DFT results

Calculations on Ta3Mo (010) (P21/m) (t_film = 4.6 Å) with GGA-PBEsol yield an electronic density of states near the Fermi level (within about 0.2 eV) of 1.312 states/eV per atom.
With r²SCAN, we obtain for Co3Cu (110) (P4/mmm) (t_film = 5.2 Å) an E_vac − E_F of 4.47 eV.
Calculations on In4P2AsSb (P3m1) with HSE (remark: doubtful: the run may have ended in a false, metastable or unconverged electronic or spin state) yield a calculated minimum vertical band gap of 0.232 eV.
Calculations on CaCu4P2 (001) (P42/mnm) (t_film = 7.5 Å) with SOGGA (remark: doubtful: it includes the strain energy of another functional's geometry) yield a surface formation energy of 1.30 J/m^2.